DFT results

Compound & Space group & Theory & Transverse wave speed c$_{T}$ in a polycrystalline solid [km/s] & Debye temperature Θ$_{D}$ from the average sound velocity [K] \\
\hline
Mg$_{2}$CdC$_{3}$N$_{6}$ & C2/m, No. 12 & PET-OMat-S (machine-learned potential) & 3.185 & 465.0 \\
Ni$_{4}$Fe$_{3}$Pt & I4/mmm, No. 139 & MACE-MPA-0 (machine-learned potential) & 3.055 & 443.6 \\
MgCdGe2P4 & I-4 & PET-MAD-S 1.6 (machine-learned potential) & 2.973 & 350.7 \\
BaSr$_{3}$O$_{2}$I$_{4}$ & Cm, No. 8 & MACE-MPA-0 (machine-learned potential) & 1.313 & 135.8 \\
ScInGa$_{2}$O$_{6}$ & Cm, No. 8 & MACE-MPA-0+D3(BJ) (machine-learned potential) & 2.091 & 308.8 \\
Sr$_{4}$Pd$_{8}$As$_{4}$BiSbP$_{2}$ & I4mm, No. 107 & MACE-MPA-0 (machine-learned potential) & 1.690 & 205.2 \\
Pd3PtHg2Te6 & C2/m & PET-OMat-S (machine-learned potential) & 1.377 & 156.3 \\
Cd$_{3}$ZnTe$_{2}$Se$_{2}$ & Amm2, No. 38 & PET-OMAD-S+D3(BJ) (machine-learned potential) & 1.599 & 175.6 \\
In4Ga2ScAlN8 & C2 & PET-MAD-S 1.6 (machine-learned potential) & 3.432 & 478.0 \\
Na$_{2}$NbSbO$_{6}$ & R3, No. 146 & MACE-MPA-0 (machine-learned potential) & 2.799 & 389.8 \\
Cr2Mo2FeCoB4 & P2/m & SevenNet-l3i5 (machine-learned potential) & 3.906 & 610.7 \\
Hf2NbMo3N6 & P-62m & PET-OMat-S (machine-learned potential) & 4.216 & 630.0 \\
Ga$_{4}$As$_{3}$N & P$\bar{4}$3m, No. 215 & DFT-PBEsol & 2.810 & 347.1 \\
CaMgSe$_{2}$ & P4/mmm, No. 123 & DFT-PBEsol & 3.046 & 353.2 \\
Zn$_{2}$CdHgSe$_{4}$ & P$\bar{4}$2m, No. 111 & DFT-PBE & 1.829 & 204.0 \\
ZrTiSi2N4O2 & P1 & DFT-PBEsol & 3.854 & 528.0 \\
ZnSnAsP & Cc, No. 9 & MACE-MPA-0+D3(BJ) (machine-learned potential) & 2.426 & 281.2 \\
Li$_{8}$Se$_{3}$S & Pm$\bar{3}$m, No. 221 & MACE-MPA-0 (machine-learned potential) & 3.302 & 415.1 \\
K$_{8}$Se$_{3}$S & Pm$\bar{3}$m, No. 221 & PET-OMat-S+D3(BJ) (machine-learned potential) & 1.759 & 177.9 \\
YMn6SnSi3Ge2 & P-6m2 & MACE-MPA-0 (machine-learned potential) & 3.414 & 460.2 \\
Li$_{4}$TaNb$_{3}$O$_{12}$ & R3, No. 146 & MACE-MPA-0+D3(BJ) (machine-learned potential) & 3.508 & 526.2 \\
Fe$_{5}$PtNi$_{4}$ & P4/mmm, No. 123 & DFT-PBEsol & 3.225 & 476.1 \\
Si4SnGe3 & P-43m & GFN1-xTB (tight binding) & 2.961 & 341.7 \\
Ta$_{4}$NbWC$_{2}$N$_{4}$ & Imm2, No. 44 & PET-OMAD-S (machine-learned potential) & 3.624 & 533.6 \\